Computed values

At the HSE level, Cu1 P2 Zr1 (P4/nmm, tetragonal) shows a computed band-gap energy of 0.00 eV.